DFT results

Within optB88-vdW, an atomically thin sheet of gallium monosulfide (GaS) is found to have an ionization potential (IP) of 6.28 eV.
An atomically thin sheet of stannic sulfide (SnS2) (parallel-stacked bilayer with S directly above non-interfacial S) was studied in r2SCAN+rVV10, where its ionization potential (IP) equals 7.06 eV.
Within vdW-DF, an atomically thin sheet of MoSeTe (bilayer, parallel stacking, Te over Mo) (remark: doubtful) is found to have an ionization potential (IP) of 5.72 eV.
An atomically thin sheet of molybdenum(IV) telluride (MoTe2) (2L, θ = 180°, Te atop Mo) was studied in DFT-LDA, where its ionization potential (IP) equals 5.01 eV.
A sheet of MoSe2 (two layers, turned 180°, Se over Mo) was studied in HSE06@PBE, where its ionization potential (IP) equals 5.30 eV.
Within r2SCAN meta-GGA, an atomically thin sheet of stannic selenide (SnSe2) (parallel-stacked bilayer with Se directly above non-interfacial Se) is found to have an ionization potential (IP) of 6.26 eV.
Within DFT-LDA, an atomically thin sheet of PtSSe (two monolayers stacked with a 180° twist, selenium above selenium) (remark: doubtful) is found to have an ionization potential (IP) of 6.04 eV.
Within DFT-LDA, an atomically thin sheet of SnSb2Te4 is found to have an ionization potential (IP) of 5.26 eV.
Within vdW-DF-cx, an atomically thin sheet of AsSbSe2Te (2L, θ = 180°, Se atop As) (remark: doubtful) is found to have an ionization potential (IP) of 5.37 eV.
An atomically thin sheet of germanium(IV) selenide (GeSe2) (parallel-stacked bilayer with Se directly above non-interfacial Se) was studied in r2SCAN+D3(BJ), where its ionization potential (IP) equals 5.86 eV.
Within DFT-LDA, an atomically thin sheet of Sb2SeTe2 (parallel bilayer, Se over a deeper Te site of the adjacent layer) (remark: doubtful) is found to have an ionization potential (IP) of 4.53 eV.
Within DFT (PBE), an atomically thin sheet of tungsten(IV) sulfide (WS2) (2L, θ = 180°, S atop W) is found to have an ionization potential (IP) of 5.26 eV.
Within PBE+D4, an atomically thin sheet of dibismuth triselenide (Bi2Se3) (parallel-stacked bilayer, Se on top of Se) is found to have an ionization potential (IP) of 5.69 eV.
A sheet of BiSbSe2Te (two layers, parallel, Se over Se) was studied in PBE+D3(BJ), where its ionization potential (IP) equals 5.42 eV.
An atomically thin sheet of boron monophosphide (BP) (double layer, 180° relative rotation, B facing a hollow of the other layer) was studied in r2SCAN+rVV10, where its ionization potential (IP) equals 4.90 eV.
Within DFT-LDA, an atomically thin sheet of Sb2Se2Te (parallel-stacked bilayer, Se on top of Se) is found to have an ionization potential (IP) of 5.43 eV.